Calculated properties

crystal	system	functional	remark	vertical trap level ET − EV(Ge) for charge 0 → +1 [eV]	Franck-Condon relaxation energy in charge state +1 after the vertical transition from 0 [eV]	mass-weighted structural difference between the equilibrium geometries in charge states +1 and 0 [amu^½ Å]
H_i close to the Ge(111)–GeO₂ boundary	d = 2.9 Å into Ge from interface 1, 1-fold Ge coordination for q = +1, 1-fold for q = -1	HSE	one site in one model; its depth differs with its charge; this method missed its lab check; includes rebonding	-0.32	0.65	23.7